Computed values

Calculations on the polar Pca2₁ phase of Hf<sub>0.5</sub>Zr<sub>0.5</sub>O<sub>2</sub> with 6.25 cat.% Al and 6.25 cat.% Ta ((001) epitaxial film, biaxial strain of 0%, alloy modelled by one Hf<sub>14</sub>Zr<sub>14</sub>Al<sub>2</sub>Ta<sub>2</sub>O<sub>64</sub> SQS, spatially uniform switching via a tetragonal structure) with DFT-PBEsol (remark: not checked against measurements; the tetragonal structure is distorted) yield a switching barrier of 41.2 meV per formula unit, an energy of the reversed state relative to the start, with the dopants left in place of 2.9 meV per formula unit and a spontaneous polarization (half the charge switched along c) of 49.2 μC/cm².
Calculations on Zn<sub>2</sub>SnO<sub>4</sub> (P<sub>4122</sub>) with 6.25% of the Sn atoms replaced by Sb (7.7×10²⁰ cm⁻³) (neutral dopants in a periodic supercell, undoped r2SCAN lattice parameters, without SOC) with DFT-r2SCAN (remark: the same calculation in HSE06 missed its lab check) yield a Fermi level above the valence band edge of 2.904 eV, a rise of the absorption edge of 0.894 eV, an optical effective mass of the electrons of 0.400 m_e and a unscreened plasma energy of 1.63 eV.
Calculations on a defect pair of substitutional Cu on the Zn site and substitutional Li on the Zn site in zincite (ZnO) (charge -1, spin 1/2, about Cs symmetry, nucleus: Cu with 4 O at 1.86 to 2.02 Å, part of the defect and with the most spin) with DFT-HSE06 (remark: transition-metal guests' couplings missed their lab check; much of the isotropic part may be the PAW potential's error; the orbital term is left out, and may be large) yield a principal ⁶³Cu hyperfine value (smallest in size) of -378 MHz, a principal ⁶³Cu hyperfine value (middle in size) of 408 MHz, a principal ⁶³Cu hyperfine value (largest in size) of -592 MHz and a core-polarization part of the isotropic ⁶³Cu hyperfine coupling of -240 MHz.
With DFT-r2SCAN, we obtain for an O atom (bonded to 3 In and 1 Zn; 3.69 Å from the defect) at interstitial H (charge -1; as a hydroxyl; nearest metals Zn at 2.5 Å, In at 2.6 Å, In at 2.8 Å, Zn at 2.8 Å and In at 3.5 Å) in amorphous ternary oxide containing indium and zinc in a mole ratio of 1 to 1 (remark: not checked against measurements; a learned potential made the glass; it may ionize in a larger cell; metals trap two of the electrons, and in HSE06 such forms are almost never as stable as charge +1; includes a lasting rearrangement of the glass; without the cell's charged background, about 0.2 eV higher per unit of positive charge; with the core hole its sign may differ) an initial-state O 1s binding-energy shift (relative to its element's mean in the defect-free film) of 0.41 eV and an initial-state O 1s binding-energy shift (relative to the same atom without the defect) of 0.07 eV.
With HISS, we obtain for a Se vacancy with added F near the interface of h-BN on monolayer WSe2 (within 1L WSe<sub>2</sub>, 1.6 Å away from interface no. 1) (remark: one site in one model; includes a wider rearrangement of the stack; the same calculation in HSE06 missed its lab check) a transition level above valence band of monolayer WSe2 (+1/0) of 0.71 eV and a transition level above valence band of monolayer WSe2 (0/-1) of 1.77 eV.
Calculations on the reaction Mg* + 2 F* + 2 HCl(g) → Mg vacancy + MgCl2(g) + 2 HF(g) at a top Mg atom (originally bonded to 3 O and 3 F) on fluorinated MgO(111), with 13.1 F per nm² (1.22 nm² surface cell) with HSE06-D3(BJ)//r2SCAN+rVV10 (remark: r2SCAN+rVV10 missed its lab check on which materials etch) yield an overall reaction energy per atom removed of 6.60 eV.
With r2SCAN+rVV10, we obtain for the etch step *Ga + *OH + HF(g) + NH3(g) → *Ga-F + H2O(g) + NH3(g) (HF turning OH into H2O, with NH3 as the proton's relay) on GaN(0001) with three OH and one H<sub>2</sub>O per four top-layer Ga atoms, one on each (1.05 nm² surface cell) (remark: the polar slab has an unscreened field; the surface is metastable, as it has a lower form) a Ga-F distance in the product between the atoms that were meant to bond of 3.45 Å.
Calculations on an In atom (bonded to 5 O at 2.04 to 2.33 Å) in amorphous In-Ga-Zn oxide (In:Ga:Zn = 3:2:1) (defect-free, quenched sample 8) with LAK on r2SCAN geometries (remark: such values missed their lab check, which had only other elements; a learned potential made the glass) yield a quadrupole coupling C_Q of ¹¹⁵In of -324 MHz.
Calculations on the reaction Hf(OiPr)2* + F* + iPrOH(g) → Hf(OiPr)3* + HF(g) at a top Hf atom (originally bonded to 6 F) on (100) HfF<sub>4</sub> (1.52 nm² surface cell) with ωB97M-V//r2SCAN+rVV10 (remark: not checked against measurements; a state may be metastable) yield a reaction energy of the ligand's uptake of 0.62 eV.
Calculations on an O atom (bonded to 3 In and 1 Ga; 3.07 Å from the defect) at an O vacancy (charge +2; the missing O was bonded to 3 In and 1 Ga; nearest metals In at 2.0 Å, In at 2.1 Å, Ga at 2.3 Å, In at 2.5 Å and Ga at 3.3 Å) in amorphous ternary oxide containing indium and gallium in a mole ratio of 1 to 1 with LAK on r2SCAN geometries (remark: such values missed their lab check; a learned potential made the glass) yield a quadrupole coupling C_Q of ¹⁷O of -2.61 MHz.
Calculations on substitutional Ti on the In site in cubic InAl<sub>3</sub>As<sub>4</sub> (P-43m) (alloy with an ordered atomic arrangement) with DFT-HSE06 yield a distance from the Ti atom to its nearest neighbour, As (charge +1) of 2.48 Å, a displacement of the Ti atom from the lattice site (charge +1) of 0.02 Å, a distance from the Ti atom to its nearest neighbour, As (charge 0) of 2.53 Å, a displacement of the Ti atom from the lattice site (charge 0) of 0.01 Å, a distance from the Ti atom to its nearest neighbour, As (charge -1) of 2.57 Å and a displacement of the Ti atom from the lattice site (charge -1) of 0.01 Å.
With DFT-r2SCAN, we obtain for a pair of substitutional nickel (replacing copper) and interstitial carbon atoms in cubic Cu (Fm-3m) (1.78 Å pair in a 108-site cell, 4 host atoms common to both first shells, C–Cu coordination number 5) a magnetic moment of Ni of 0.00 μB and a magnetic moment of C of 0.00 μB.